Y$_{6}$Cu$_{2}$C (P2$_{1}$/c) | r2SCAN | states at the Fermi level 1.05 per eV per atom
Sr$_{2}$Pd$_{5}$Sb$_{2}$ (P4/mmm) | r2SCAN | density 8.00 g/cm³
Ho-211 (BaHo$_{2}$CuO$_{5}$) | r2SCAN+U | electrons per atom (filled shells, Ba 5p) 5.9 | band centre from the valence band top (filled shells, Ba 5p) -10.95 eV | electrons per atom (filled shells, Ho 5d) 1.3 | band centre from the valence band top (filled shells, Ho 5d) -2.71 eV | electrons per atom (filled shells, Cu 3d) 9.2 | band centre from the valence band top (filled shells, Cu 3d) -3.52 eV
SrFeRhO$_{6}$ (P312) | r2SCAN+U | elastic constant (C11) 213 GPa | elastic constant (C12) 105 GPa | elastic constant (C13) 61.1 GPa | elastic constant (C33) 113 GPa | elastic constant (C44) 39.9 GPa | elastic constant (C15) -17.5 GPa
Tl$_{2}$MnBr$_{3}$F (Immm) | r2SCAN+U+rVV10 | nearest neighbours (Mn–F) 2.03 Å | nearest neighbours (Mn–Br) 2.70 Å | nearest neighbours (Tl–Br) 3.30 Å
La$_{2}$Pd$_{3}$Sn$_{2}$ (C2/m) | r2SCAN | states at the Fermi level 0.39 per eV per atom
LaCoGa (C2/m) | r2SCAN | elastic constant (C46) 7.0 GPa
Ba$_{6}$Au$_{3}$Bi (P2$_{1}$/m) | HSE06 | computed band gap 0.00 eV
UO$_{2}$(H$_{2}$AsO$_{4}$)$_{2}$·H$_{2}$O (C2/c) | r2SCAN+rVV10 | elastic constant (C46) -1.4 GPa
Y2Sc3Si4 (P21/c) | r2SCAN | absorption of a small sphere in water (400 to 700 nm) 16 μm²/μm³ | absorption of a small sphere in water (700 to 1350 nm) 5.6 μm²/μm³
Na$_{2}$ScCrF$_{8}$ (Cmmm) | r2SCAN+U | magnetisation 0.22 T
NbNiZn (Pmma) | r2SCAN | states at the Fermi level per eV per atom of its element (Nb 4d) 0.74 | states at the Fermi level per eV per atom of its element (Ni 3d) 0.32 | states at the Fermi level per eV per atom of its element (Zn 3d) 0.012